| compound | symmetry | system | theory | zero phonon line (electron capture at charge +1) [eV] | relaxation energy (electron capture at charge +1) [eV] | mean phonon energy (electron capture at charge +1) [meV] | lower bound on the Huang Rhys factor (electron capture at charge +1) | classical barrier to nonradiative capture (electron capture at charge +1) [eV] | emission peak if radiative (electron capture at charge +1) [eV] |
|---|---|---|---|---|---|---|---|---|---|
| Ga3AlP4 | P-43m | Ru on Ga's site, an ordered alloy | DD-RSH-CAM | 1.47 | 0.23 | 34 | 6.8 | 1.67 | 1.24 |